Simulation summary

According to GGA-PBEsol, a Ge monomer on Mo(100) (remark: the same calculation in r2SCAN+rVV10 missed its lab check on barriers) has a hopping diffusion barrier in the easiest direction of 1.756 eV and a barrier for exchange with a surface atom of 1.850 eV. According to r2SCAN+rVV10, the reaction O-Sb(NMe2)2* + H → O-Sb(NMe2)(NMeCH2)* + H2 (hydrogen abstraction by a radical; following O-H* + Sb(NMe2)3 → O-Sb(NMe2)2* + HNMe2; the grafted Sb is bonded to one O of the surface) on hydroxylated α-cristobalite SiO$_2$(101) with 4.9 single silanols per nm² (A = 1.63 nm² per surface cell) has a H-H distance at the transition state (a bond that the reaction forms) of 1.12 Å, a C-H distance at the transition state (a bond that the reaction breaks) of 1.23 Å and a lower bound on the transition state's imaginary frequency of 766 cm-1. At the HSE06 on r2SCAN geometries level, an O atom (bonded to 3 Ga; 3.19 Å from the defect) at interstitial H (charge +1; as a hydroxyl; nearest metals Ga at 2.4 Å, Ga at 2.5 Å, Ga at 2.7 Å, Ga at 3.0 Å and Ga at 3.5 Å) in Ga$_2$O$_3$ with an amorphous structure (remark: such values missed their lab check; a learned potential made the glass; includes a lasting rearrangement of the glass) shows a quadrupole coupling C_Q of ¹⁷O of 6.03 MHz. At the GGA-PBEsol level, ScN (space group Fm$\bar{3}$m) ([110] tensile deformation with full transverse and shear relaxation) (remark: not checked against measurements; in r2SCAN an instability sets in before the peak) shows an engineering tensile strain at the peak stress of 30 %. At the B2GP-PLYP-D3(BJ)//ωB97X-D3(BJ) level, the gas-phase dissociation La(NH2)(OEt)2 → La(NH2)(OEt) + OEt (remark: not checked against measurements; a structure keeps a stray imaginary mode) shows a bond dissociation energy at 0 K of 4.68 eV. According to r²SCAN, a gallium dangling bond bonded to three N with Mg substituted for the gallium atom, near the interface of Si$_3$N$_4$ on the polar faces of GaN (0.6 Å into the GaN from its (0001) gallium-face interface with Si$_3$N$_4$ (interface 1)) (remark: one site in one model; one charge is only metastable; the same calculation in HSE06 missed its lab check) has a transition level above valence band of GaN (0/-1) of 2.76 eV. At the binary-encounter-Bethe (BEB) theory on Hartree-Fock orbitals with an ωB97M-V threshold level, gaseous InMeBr (name: bromo(methyl)indium) (remark: this method missed its lab check) shows a peak total electron-impact ionization cross section of 11.4 Å². According to GGA-PBEsol, Y,H-codoped polar orthorhombic ZrO$_2$ (Pca2₁) with Y on 3.12% of cation sites and H on 1.56% of anion sites (stress-free cell, one SQS of composition Zr$_{31}$YO$_{63}$H, uniform +P to -P reversal, polar ↔ spacer layers) (remark: not checked against measurements) has a switching barrier of 44.0 meV per formula unit, an energy of the reversed state relative to the start, with the dopants left in place of 10.4 meV per formula unit and a spontaneous polarization (half the charge switched along c) of 52.8 μC/cm². According to HISS, Mn on Ga's site next to a vacancy of N in wurtzite GaN (space group P63mc) (net spin 4 μB at charge +3 and 3 μB at charge +2) (remark: this method missed its lab check) has a transition level above valence band (+3/+2) of 0.85 eV and a transition level below conduction band (+3/+2) of 3.20 eV. According to r²SCAN, an additional atom of aluminum in Ni$_5$Al$_3$ (space group Cmmm) (on the Ni sublattice, displacing the host Ni, axes chosen with a < b) (remark: may depend on the cell's size) has a relaxation volume (192-site supercell) of 23.4 Å³ and a distance from the defect atom to the nearest Ni atom of 2.49 Å. At the r2SCAN+rVV10 level, a 6-atom rhodium nucleus on the clean RuO$_2$(110) surface (lowest-lying isomer found, unreacted with the support) (remark: this method missed its lab check; the intact adatom is only metastable; the slab's magnetism may be an artefact) shows a binding energy per atom against isolated adatoms (positive if bound) of 1.12 eV and an energy to detach one atom as an isolated adatom of 0.89 eV. According to HSE, interstitial W in MgAl$_2$O$_4$ spinel (remark: a lower state may be missing; a charge may not be stable; this method missed its lab check) has a lowest stable charge of -3 e. According to PBE0-D3(BJ)//ωB97X-D3(BJ), the gas-phase dissociative ionization e⁻ + Fe(CO)3(NCMe) → Fe(CO)2(NCMe)⁺ (rearranged) + CO + 2 e⁻ (NCMe: acetonitrile) (remark: not checked against measurements) has a thermochemical threshold energy at 0 K of 7.32 eV. According to HSE, interstitial oxygen near the GeO$_2$/Ge(001) heterointerface (1.2 Å into the Ge from interface 1, bonded to 2 Ge at charge 0, bonded to 2 Ge at charge -2) (remark: one site in one model) has a net spin moment (charge state 0) of 0.00 μB, a length of the O atom's shortest bond, to Ge (charge state 0) of 1.742 Å and an intrinsic atomic orbital (IAO) charge of the O atom (charge state 0) of -0.82 e. At the r2SCAN+rVV10 level, RuO$_4$ on an aminated monoclinic HfO$_2$(001) slab with 3.8 bridging NH$_2$ and 3.8 bridging OH per nm² (adsorbed without dissociation, 0.95/nm²) (remark: not checked against measurements; the surface is metastable, as it has a lower form) shows an adsorption energy (negative if bound) of -0.78 eV. According to DD-PBE0 on HSE06 geometries, a P-on-Si substitution complexed with a Si-site vacancy in zircon (ZrSiO$_4$) (charge 0, spin 1/2, about Cs symmetry, nucleus: P with 4 O at 1.53 to 1.55 Å, part of the defect, 3.4 Å from the atom with the most spin) has a net spin on the atom (in its Voronoi cell) of 0.000 electrons.